Simulation summary

formula & symmetry & functional & remark & result \\
\hline
Sn3Ge8Pb & P3m1 & DFT-LDA & - & Hill shear modulus 36.32 GPa; E$_{Hill}$ 90.16 GPa; elastic modulus C$_{11}$ 109.4 GPa; elastic modulus C$_{12}$ 38.88 GPa; elastic modulus C$_{13}$ 23.15 GPa; elastic modulus C$_{33}$ 133.5 GPa \\
Al$_4$As$_3$B$_2$P$_3$ & P3m1, no. 156 & r²SCAN+D4 & without LO-TO splitting & highest optical phonon frequency at Γ 657 1/cm \\
Co$_2$Ge$_2$Sn & P-3m1, no. 164 & hybrid DFT (HSE06) & - & DOS within ~0.2 eV of E$_F$ 0.357 states/eV per atom \\
HgSe$_2$Te$_2$Zn$_3$ & Pm, no. 6 & BEEF-vdW & - & cell volume per atom 29.0 Å³/atom \\